Computed values

Ga2AlP2As in P3m1; AM05; harmonic mean of the directional hole effective masses 0.222 m0
Mg3Y2P4 in No. 215; DFT (r2SCAN); harmonic mean of the directional hole effective masses 0.593 m0
ordered W0.5Mo0.5S2 in No. 6, biaxial ε_∥ = +2.25%, (001) plane; rev-vdW-DF2; harmonic mean of the directional hole effective masses 0.635 m0; strain energy 15.46 meV atom⁻¹; half-trace of the in-plane stress tensor (compression negative) 5.917 GPa
In2As3Al3N8 in No. 6; DFT-PBEsol; harmonic mean of the directional hole effective masses 1.027 m0
wurtzite MgO in No. 186, in the ZnO lattice; WC; harmonic mean of the directional hole effective masses 1.048 m0
Na2BiSbO6 in No. 146, biaxial ε_∥ = -1%, (0001) plane; DFT-PBE (remark: doubtful); harmonic mean of the directional hole effective masses 6.579 m0
BaHI in No. 129, shear strain of +3.38% between the [100] and [001] directions; LDA (VWN); harmonic mean of the directional hole effective masses 0.647 m0
RbZn2AsS in No. 119; PBE+D3(BJ)+U; harmonic mean of the directional hole effective masses 0.177 m0
PbHgSe2, freestanding sheet, in-plane strain: +0.75%, biaxial; WC (remark: doubtful: the gap is so narrow that the bands may be inverted); harmonic mean of the directional hole effective masses 0.066 m0
SnMgSiGeN4 in No. 8, biaxial ε_∥ = +2%, (001) plane; DFT (r2SCAN) (remark: doubtful); harmonic mean of the directional hole effective masses 0.675 m0
Na4SrS2F2 in No. 123; PBE+D4; harmonic mean of the directional hole effective masses 1.789 m0
alpha-quartz GeO2 in P3221; WC (remark: doubtful); harmonic mean of the directional hole effective masses 5.221 m0